| Formula | Symmetry | Case | Functional | Remark | Result | experiment |
|---|---|---|---|---|---|---|
| TaBi2SbO10 | P4mm, tetragonal | in the TaNb2SbO10 lattice | DFT (PBEsol) | - | mean distance to the nearest neighbour 1.906 Å; mean distance from the Bi site to its 5 nearest neighbours 1.971 Å | - |
| KLaRu2O6 | I-42m | +1.5% biaxial strain in the (001) plane, other dimensions held | DFT (r2SCAN) | - | mean distance to the nearest neighbour 2.119 Å; shortest distance from Ru to its first shell of neighbours 1.995 Å; longest distance from Ru to its first shell of neighbours 2.013 Å | - |
| ordered Sn0.125Si0.375Ge0.5 | R3m, rhombohedral | (10-10) plane strained biaxially by -3.6%, remaining dimensions unchanged | DFT (LDA) | - | mean distance to the nearest neighbour 2.343 Å; shortest distance from Si to its first shell of neighbours 2.301 Å; longest distance from Si to its first shell of neighbours 2.380 Å | - |
| MoN | P63/mmc, hexagonal | +3% [11-20]/[1-100] shear strain | DFT (PBE) | - | mean distance to the nearest neighbour 2.156 Å; shortest distance from N to its first shell of neighbours 2.138 Å; longest distance from N to its first shell of neighbours 2.220 Å | - |
| WTi3S3Se5 | Pm | +2.25% biaxial strain in the (001) plane, other dimensions held | PBE+D3(BJ) | - | mean distance to the nearest neighbour 2.473 Å; shortest distance from S to its first shell of neighbours 2.404 Å; longest distance from S to its first shell of neighbours 2.489 Å | - |
| Hg2MoO4 | I4/mmm, tetragonal | in the Hg2CrO4 lattice | DFT (PBE) | - | mean distance to the nearest neighbour 2.064 Å; mean distance from the Mo site to its 4 nearest neighbours 1.783 Å | - |
| ordered In0.25Ga0.5Al0.25Sb | Pmm2, orthorhombic | (100) plane strained biaxially by -2.25%, remaining dimensions unchanged | DFT (PBEsol) | - | mean distance to the nearest neighbour 2.636 Å; shortest distance from Sb to its first shell of neighbours 2.616 Å; longest distance from Sb to its first shell of neighbours 2.755 Å | - |
| ordered Si0.5Ge0.25Sn0.25 | R3m, rhombohedral | +4.5% [11-20]/[0001] shear strain | DFT (PBEsol) | - | mean distance to the nearest neighbour 2.444 Å; shortest distance from Si to its first shell of neighbours 2.396 Å; longest distance from Si to its first shell of neighbours 2.594 Å | - |
| ZrSnO4 | P21, monoclinic | in the GeSnO4 lattice | DFT (PBE) | - | mean distance to the nearest neighbour 1.970 Å; mean distance from the Zr site to its 4 nearest neighbours 1.982 Å | - |
| NiAs-type NbS | - | (0001) plane strained biaxially by +3%, remaining dimensions unchanged | DFT (r2SCAN) | - | mean distance to the nearest neighbour 2.566 Å; shortest distance from Nb to its first shell of neighbours 2.566 Å; longest distance from Nb to its first shell of neighbours 2.566 Å | - |
| stage-1 LiC6 | - | (0001) plane strained biaxially by +3%, remaining dimensions unchanged | DFT (PBEsol) | - | mean distance to the nearest neighbour 1.602 Å; shortest distance from Li to its first shell of neighbours 2.353 Å; longest distance from Li to its first shell of neighbours 2.353 Å | - |
| ordered Cd0.5Hg0.5S | R3m, rhombohedral | in the MgHgS2 lattice | DFT (r2SCAN) | - | mean distance to the nearest neighbour 2.504 Å; mean distance from the Cd site to its 4 nearest neighbours 2.499 Å | - |
| ZnSnO2 | - | atomically thin sheet | DFT (PBE) | - | mean distance to the nearest neighbour 2.044 Å; height between the outermost atoms 2.677 Å; lattice constant a 3.871 Å; lattice constant b 7.699 Å; mean distance from the Zn site to its 4 nearest neighbours 2.018 Å | - |
| WGePt | Amm2, orthorhombic | - | DFT (PBE) | doubtful: the cells may differ in a second way, such as a distortion that only some of them made, so their differences needn't come from the stated change | mean distance to the nearest neighbour 2.721 Å; lattice constant a 7.768 Å; lattice constant b 3.894 Å; lattice constant c 12.79 Å; mean distance from the Pt site to its 10 nearest neighbours 2.815 Å | - |
| HFeSe2 | Pnnm, orthorhombic | (100) plane strained biaxially by +4.5%, remaining dimensions unchanged | DFT (LDA) | - | mean distance to the nearest neighbour 1.896 Å; shortest distance from Se to its first shell of neighbours 1.723 Å; longest distance from Se to its first shell of neighbours 1.723 Å | - |
| As2SeS2 | - | atomically thin sheet, strained -1% along both in-plane axes | DFT (PBE) | - | mean distance to the nearest neighbour 2.314 Å; height between the outermost atoms 2.974 Å; shortest distance from S to its first shell of neighbours 2.277 Å; longest distance from S to its first shell of neighbours 2.304 Å | - |
| ordered HfSSe0.5Te0.5 | - | atomically thin sheet | DFT (PBE) | - | mean distance to the nearest neighbour 2.631 Å; height between the outermost atoms 3.270 Å; lattice constant a 3.761 Å; lattice constant b 6.509 Å; mean distance from the Hf site to its 6 nearest neighbours 2.676 Å | - |
| KLaSn2O6 | P4/mmm | +1.6% biaxial strain in the (100) plane, other dimensions held | DFT (PBEsol) | - | mean distance to the nearest neighbour 2.209 Å; shortest distance from La to its first shell of neighbours 2.697 Å; longest distance from La to its first shell of neighbours 2.885 Å | - |
| InGaSe3 | P63/mmc | on the lattice of InGaS3 | DFT (PBE) | - | mean distance to the nearest neighbour 2.475 Å; mean distance from the Se site to its first shell of neighbours 2.564 Å | - |
| Zr2TiN3 | P-3m1, trigonal | (0001) plane strained biaxially by -1.5%, remaining dimensions unchanged | DFT (PBEsol) | - | mean distance to the nearest neighbour 2.185 Å; shortest distance from Ti to its first shell of neighbours 2.134 Å; longest distance from Ti to its first shell of neighbours 2.134 Å | - |
| L12 LuAl3 | - | in the LuGa3 lattice | DFT (PBE) | - | mean distance to the nearest neighbour 2.983 Å; mean distance from the Al site to its 12 nearest neighbours 2.983 Å | - |
| PbAl2TiO6 | P-3m1, trigonal | in the PbAl2SiO6 lattice | PBE+D3(BJ) | - | mean distance to the nearest neighbour 1.891 Å; mean distance from the Ti site to its 6 nearest neighbours 1.985 Å | - |
| InGa2AsBi2 | Cm | on the lattice of InAl2AsBi2 | DFT (r2SCAN) | - | mean distance to the nearest neighbour 2.600 Å; mean distance from the Ga site to its 4 nearest neighbours 2.659 Å | - |
| In2GaSc3S9 | - | atomically thin sheet | DFT (PBEsol) | doubtful | mean distance to the nearest neighbour 2.479 Å; height between the outermost atoms 5.875 Å | - |
| HgO | F-43m | - | PBE+D3(BJ) | - | mean distance to the nearest neighbour 2.281 Å; lattice constant a 5.268 Å; shortest distance from Hg to another atom 2.281 Å | - |
| MgReSbBi | I4/mmm, tetragonal | in the LiReSbBi lattice | DFT (PBEsol) | - | mean distance to the nearest neighbour 2.865 Å; mean distance from the Mg site to its 12 nearest neighbours 3.160 Å | - |
| LuAgV4O12 | P-1, triclinic | (001) plane strained biaxially by +1%, remaining dimensions unchanged | DFT (PBEsol) | - | mean distance to the nearest neighbour 1.764 Å; shortest distance from O to its first shell of neighbours 1.618 Å; longest distance from O to its first shell of neighbours 2.032 Å | - |
| ordered Mg0.5Zn0.5 | P63/mmc, hexagonal | (0001) plane strained biaxially by +2%, remaining dimensions unchanged | DFT (PBEsol) | - | mean distance to the nearest neighbour 2.781 Å; shortest distance from Mg to its first shell of neighbours 2.728 Å; longest distance from Mg to its first shell of neighbours 3.295 Å | - |
| Si3CGe2 | P3m1, trigonal | (0001) plane strained biaxially by +2.25%, remaining dimensions unchanged | DFT (PBEsol) | - | mean distance to the nearest neighbour 2.177 Å; shortest distance from C to its first shell of neighbours 1.909 Å; longest distance from C to its first shell of neighbours 1.909 Å | - |
| PbAl2SnO6 | Fm-3m, cubic | in the PbV2SnO6 lattice | DFT (PBEsol) | - | mean distance to the nearest neighbour 2.081 Å; mean distance from the Al site to its 6 nearest neighbours 1.922 Å | - |
| TiZn2 | P63/mmc | - | DFT (PBE) | - | mean distance to the nearest neighbour 2.635 Å; lattice constant a 5.081 Å; lattice constant c 8.162 Å; mean distance from the Zn site to its 6 nearest neighbours 2.540 Å | a = 5.064, c = 8.21 Å (MgZn2 type (C14), X-ray diffraction) |
| Bi2S3 | - | atomically thin sheet | DFT (PBEsol) | - | mean distance to the nearest neighbour 2.637 Å; height between the outermost atoms 6.283 Å; lattice constant a 3.989 Å; lattice constant b 9.002 Å | - |